Computed values

With r²SCAN, we obtain for Ca7Sb3O2 (space group I4/mmm, tetragonal) an absorption cross section per unit volume of a small sphere in water from 400 to 700 nm of 3.5 μm²/μm³ and an absorption cross section per unit volume of a small sphere in water from 700 to 1350 nm of 9.4 μm²/μm³.
With r²SCAN, we obtain for Ca2PdZn3Ge4 (space group P-4m2) an absorption cross section per unit volume of a small sphere in water from 400 to 700 nm of 17 μm²/μm³ and an absorption cross section per unit volume of a small sphere in water from 700 to 1350 nm of 5.4 μm²/μm³.